| formula | system | theory | remark | shortest bond length C-H [Å] | longest bond length C-H [Å] | height above the adsorbate-free surface's top heavy atom [Å] |
|---|---|---|---|---|---|---|
| bare m-HfO2(001) surface | C atom (in C6H15O3Si; bonded to 2 H, O and C; C-O 1.49 Å, C-C 1.50 Å) of reacted Si(OEt)4 (split into C6H15O3Si (on Hf and O) and C2H5O (on Hf)), surface coverage 0.95 nm⁻² | r2SCAN+rVV10 | the surface is metastable, as it has a lower form; other products may be lower | 1.09 | 1.10 | 1.6 |